Calculated properties

| crystal | symmetry | system | method | remark | result |
|---|---|---|---|---|---|
| amorphous-phase InGaZnO4 | - | In atom (neighbours O at 2.07, 2.07, 2.08, 2.17 and 2.38 Å; nearest metal In at 3.20 Å; 3.88 Å from the defect) at interstitial H (charge 0; as H on metal; nearest metals Zn at 1.7 Å, Zn at 2.0 Å, Ga at 2.7 Å, Zn at 2.9 Å and In at 3.2 Å) | LAK on r²SCAN geometries | a learned potential made the glass; this form is never the stable one in HSE06 | spin-up minus spin-down s-electron count in the atomic PAW sphere -0.001 electrons; l = 1 projected spin population in the atom's PAW augmentation sphere -0.001 electrons; local d spin magnetization in the PAW sphere 0.000 electrons |
| amorphous Al2SiO5 | - | reaction Si-O + H2O → Si-OH + H-O of one molecule with one Si-O bond, at one 1.61 Å bond picked as typical, with the attacked Si bonded to 4 O, and the leaving O to 2 Si at an angle of 144° to the bond, with the molecule beside it, before it reacts | r²SCAN+rVV10 | a learned potential made the glass; other bonds change too | distance of the departing oxygen atom from the attacked silicon atom 1.62 Å; distance of the molecule's oxygen atom from the attacked silicon atom 4.15 Å; O(molecule)–H(transferred) distance 0.99 Å; internuclear distance r from the migrating H to the leaving-group O 4.76 Å |
| Mo/Mo(110), single adatom at a close-packed step with alternating Mo and Zn edge atoms | - | - | transition-state theory on PBEsol with r²SCAN+rVV10's prefactor | the same calculation in r2SCAN+rVV10 missed its lab check on barriers; the adatom is metastable, as it's lower once it enters or rearranges the surface; the added element's arrangement is assumed | hop frequency per pathway along the bottom of the step at 25 °C 0.37 s⁻¹; hop frequency per pathway along the bottom of the step at 100 °C 130 s⁻¹; hop frequency per pathway along the bottom of the step at 250 °C 110000 s⁻¹; hop frequency per pathway along the bottom of the step at 400 °C 4.3e+06 s⁻¹ |
| gas-phase reaction MoCl5 + Si(CH3)(OSiH3)3 → Mo(CH3)Cl4 + SiCl(OSiH3)3 | - | second reactant: a molecular model of a methyl; surface modeled: a low-k organosilicate | PW6B95-D3(BJ)//ωB97X-D3(BJ) | not checked against measurements | reaction enthalpy ΔH_r (298 K) -4.8 kJ/mol |
| Al2O3 on Al0.25Ga0.75N(0001) | - | O atom (bonded to 3 Al at 1.74 to 1.93 Å; 3.1 Å from the defect's centre; 1.2 Å into the amorphous Al2O3 from the interface at the N face (000-1) of Al0.25Ga0.75N) at an O vacancy with added 2 F (charge 0; 1.2 Å into the amorphous Al2O3 from the interface at the N face (000-1) of Al0.25Ga0.75N) in a stack | PBEsol ΔSCF on HSE06 geometries | atoms' shifts narrowly missed their lab check; one small model of the interface; the glass has partly ordered | change in the same atom's O 1s binding energy on introducing the defect -0.54 eV; initial-state term of ΔE_B(O 1s) relative to the same atom in the defect-free model -0.56 eV; core-hole screening contribution to the O 1s shift with respect to the same atom in the absence of the defect 0.02 eV |
| regular Si-Si bond with added F near the interface of Si4O5N2 on Si(001) | - | depth in Si = 1.0 Å, relative to interface 1 | r2SCAN meta-GGA | one site in one model; shallow levels aren't counted; the defect moves or rebonds away from this site | energetically favored charge state with E_F at the VBM of silicon 1 e; stable charge state at the Si CBM 0.00 e |
| gas-phase oxidative addition Ru(C2H5)Cp(CO) + SiH2Cl2 → Ru(SiH2Cl)(C2H5)CpCl(CO) | - | - | transition-state theory with Eckart tunneling on PW6B95-D3(BJ)//ωB97X-D3(BJ) | the same calculation in ωB97M-V missed its lab check on rates; part of the path wasn't followed, so the barrier may be higher; may be far slower at low pressure | log₁₀ of the rate coefficient in cm³ molecule⁻¹ s⁻¹ at 100 °C in the high-pressure limit -17.8; log₁₀ of the rate coefficient in cm³ molecule⁻¹ s⁻¹ at 200 °C in the high-pressure limit -17.3; log₁₀ of the rate coefficient in cm³ molecule⁻¹ s⁻¹ at 300 °C in the high-pressure limit -17.0; log₁₀ of the rate coefficient in cm³ molecule⁻¹ s⁻¹ at 400 °C in the high-pressure limit -16.7 |
| nickel monoaluminide | Pm-3m | tungsten diffusion via vacancies, substituting for Ni, as a complex with a vacant Ni site | r2SCAN meta-GGA | not checked against measurements | binding energy of the solute–vacancy pair (positive values mean binding) 0.12 eV |
| gaseous SiMe(NC4H8) | - | name: methyl(pyrrolidino)silicon | binary-encounter-Bethe (BEB) theory on Hartree-Fock orbitals with an ωB97M-V threshold | not checked against measurements | total electron-impact ionization cross section at 50 eV 17.5 Å²; total electron-impact ionization cross section at 70 eV 18.3 Å²; total electron-impact ionization cross section at 100 eV 17.7 Å²; total electron-impact ionization cross section at 200 eV 13.8 Å²; total electron-impact ionization cross section at 500 eV 8.01 Å²; total electron-impact ionization cross section at 1000 eV 4.83 Å² |
| amorphous In-Ga-Zn oxide (In:Ga:Zn = 2:1:1) | - | O atom (bonded to 2 In and 1 Ga; 2.91 Å from the defect) at an O vacancy (charge 0; the missing O was bonded to 1 In, 1 Ga and 1 Zn; nearest metals Ga at 1.5 Å, In at 1.9 Å, Zn at 2.5 Å, Ga at 3.4 Å and Zn at 3.5 Å) | LAK on r²SCAN geometries | such values missed their lab check; a learned potential made the glass | oxygen-17 quadrupolar coupling C_Q 3.01 MHz |
| amorphous InGaZnO_x (In/Ga/Zn molar ratio 1/3/6) | - | Zn atom (bonded to 4 O; 2.81 Å from the defect) at interstitial H (charge -1; as a hydroxyl; nearest metals Ga at 2.3 Å, Zn at 2.4 Å, Zn at 2.7 Å, Zn at 2.8 Å and In at 3.0 Å) | r2SCAN meta-GGA | not checked against measurements; a learned potential made the glass; metals trap two of the electrons, and in HSE06 such forms are almost never as stable as charge +1; without the cell's charged background, about 0.2 eV higher per unit of positive charge; with the core hole its sign may differ | ΔE_B(Zn 1s, initial state) with respect to the pristine-film Zn average -0.24 eV; Zn 1s BE shift (initial state only, same atom, defective minus pristine) 0.61 eV |
| surface reaction AlClF2_ads → AlClF_ads + F_ads on IrAl(110), Al/Ir termination | - | - | RPBE//rev-vdW-DF2 | - | reaction barrier measured from the adsorbed reactant 0.71 eV; transition-state energy relative to the gas-phase reactant -0.77 eV |
| reaction Al(CH3CH(CH2)CH3)3Cl* → Al(CH3CH(CH2)CH3)2Cl* + CH3CH(CH2)CH3* on Al-terminated θ-CuAl2(001) | - | - | RPBE//rev-vdW-DF2 | this method puts whole depositions too far uphill | reaction energy at infinite separation of the adsorbed species -0.50 eV |
| the Σ3 (110) twist grain boundary in bcc W | - | - | RPBE | not checked against measurements | work of separation, W_sep 5.42 J/m^2 |
| overlayer of NO on the Mo/N-terminated (001) surface of β-Mo2N | - | surface cell area 1.08 nm² | rev-vdW-DF2 | not checked against measurements | ΔE_ads per adsorbate (mean, 0.9 nm^-2, negative = exothermic) -3.77 eV; ΔE_ads per adsorbate (mean, 1.9 nm^-2, negative = exothermic) -3.75 eV; ΔE_ads per adsorbate (mean, 2.8 nm^-2, negative = exothermic) -3.65 eV; ΔE_ads per adsorbate (mean, 5.6 nm^-2, negative = exothermic) -3.26 eV; ΔE_ads per adsorbate (mean, 10.2 nm^-2, negative = exothermic) -2.65 eV; ΔE_ads per adsorbate (mean, 11.1 nm^-2, negative = exothermic) -2.60 eV |
| diamond cubic elemental silicon | Fd-3m | nitrogen at a substitutional site (N_{Si}), neutral, off-center N, 1 unpaired electron | r2SCAN meta-GGA | - | smallest eigenvalue of the on-site force-constant matrix of N 5.2 eV/Å²; on-site IFC of N (intermediate axis) 18.4 eV/Å²; on-site spring constant k_max of nitrogen in the direction of greatest stiffness 18.4 eV/Å² |